DFT results

formula & system & functional & remark & adsorption energy before reaction, E(adsorbed) − E(separated) [eV] & reaction energy after desorption of the gaseous product, relative to the separated reactants [eV] & E(adsorbed products) − E(separated reactants), before desorption [eV] & desorption energy of the gaseous product [eV] \\
\hline
alpha-cristobalite SiO2 (101) surface, single silanol coverage 4.9 /nm² & reaction O-Sb(NMe2)2* + H2S → O-Sb(NMe2)(SH)* + HNMe2 (co-reactant's ligand exchange; following O-H* + Sb(NMe2)3 → O-Sb(NMe2)2* + HNMe2; the grafted Sb is bonded to one O of the surface), A = 1.63 nm² per surface cell & HSE06-D3(BJ)//r2SCAN+rVV10 & not checked against measurements & -0.49 & -0.49 & -0.85 & 0.36 \\